Calculated properties

SnAu2F8 (P-1), sheet, 1 layer by HSE06+D3(BJ) => calculated energy gap 3.34 eV
Cs1 F3 In1 (R3̄, rhombohedral) by optB88-vdW => calculated width of the largest electronic gap close to E_F 2.933 eV, calculated E_gap (HOMO-LUMO) 2.933 eV
IrSbTe (Pca21) by MACE-MPA-0 (machine-learned potential) => formation energy -0.42 eV atom⁻¹
Cu1 F5 Rb2 (P4/mmm, tetragonal) by revPBE0 => calculated E_gap (HOMO-LUMO) 4.331 eV, highest spin magnetic moment among all atomic sites 1.191 Bohr magnetons
Nb1 O10 Ta2 V1 (P4̄m2, tetragonal) by TM (remark: doubtful: the cells may differ in a second way, such as a distortion that only some of them made, so their differences needn't come from the stated change) => mixing energy relative to TaVO₅ and TaNbO₅ in the P4/n structure 13.57 meV per atom
Ca1 H1 Sb1 Zn1 (R3m, rhombohedral), sulfur replacing antimony, 1 out of 8 by DFT (r2SCAN) => unit-cell edge length a 4.271 Å, lattice constant c 15.81 Å, mean dopant-site bond length (CN = 3) 2.562 Å, ΔV_atom/V_atom -2.388 %
Al1 As1 In2 N2 (Imm2, orthorhombic), tin replacing indium, 1 out of 10 by DFT (r2SCAN) => unit-cell edge length a 3.710 Å, b lattice parameter 10.61 Å, lattice constant c 5.285 Å, mean dopant-site bond length (CN = 3) 2.163 Å, ΔV_atom/V_atom 0.668 %
F2 O2 U1 (R3̄m, rhombohedral), two-dimensional crystal, layer count 2 by HISS+SOC => electron affinity (EA) 5.05 eV